SrVO2(PO4) (space group P21/c) was studied in DFT-r2SCAN, where its elastic tensor component C11 equals 88.4 GPa, its elastic tensor component C12 equals 57.1 GPa, its elastic tensor component C13 equals 64.0 GPa, its elastic tensor component C22 equals 180 GPa, its elastic tensor component C23 equals 66.8 GPa and its elastic tensor component C33 equals 154 GPa.
Within DFT-r2SCAN, double perovskite Ba₂MgWO₆ (space group Fm3̄m) is found to have an elastic tensor component C11 of 217 GPa, an elastic tensor component C12 of 94.8 GPa and an elastic tensor component C44 of 100 GPa.
NiCuAuZn (space group Pmmm) was studied in DFT-r2SCAN, where its elastic tensor component C44 equals 94.3 GPa, its elastic tensor component C55 equals 78.3 GPa and its elastic tensor component C66 equals 85.7 GPa.
Within DFT-r2SCAN, Na₁₀CaSn₁₂ (space group I4̄3m) is found to have an elastic tensor component C11 of 34.3 GPa, an elastic tensor component C12 of 18.2 GPa and an elastic tensor component C44 of 16.5 GPa.
Ti₂NiPtCu₂Al₂ (space group P4̄m2) was studied in DFT-r2SCAN, where its elastic tensor component C11 equals 279 GPa, its elastic tensor component C12 equals 76.4 GPa, its elastic tensor component C13 equals 157 GPa, its elastic tensor component C33 equals 207 GPa, its elastic tensor component C44 equals 106 GPa and its elastic tensor component C66 equals 26.3 GPa.
Within DFT-r2SCAN, BaMg₁₁Pd (space group C2/m) is found to have an elastic tensor component C11 of 74.0 GPa, an elastic tensor component C12 of 19.1 GPa, an elastic tensor component C13 of 22.2 GPa, an elastic tensor component C22 of 68.0 GPa, an elastic tensor component C23 of 32.0 GPa and an elastic tensor component C33 of 59.8 GPa.
Within r2SCAN+U, AgMnO₂ (space group Cmcm) is found to have an elastic tensor component C11 of 280 GPa, an elastic tensor component C12 of 57.5 GPa, an elastic tensor component C13 of 90.2 GPa, an elastic tensor component C22 of 135 GPa, an elastic tensor component C23 of 73.5 GPa and an elastic tensor component C33 of 365 GPa.
Within DFT-r2SCAN, Zn₃FeCr₈S₁₆ (space group R3m) is found to have an elastic tensor component C11 of 158 GPa, an elastic tensor component C12 of 64.8 GPa, an elastic tensor component C13 of 59.3 GPa, an elastic tensor component C33 of 165 GPa, an elastic tensor component C44 of 41.7 GPa and an elastic tensor component C14 of -7.9 GPa.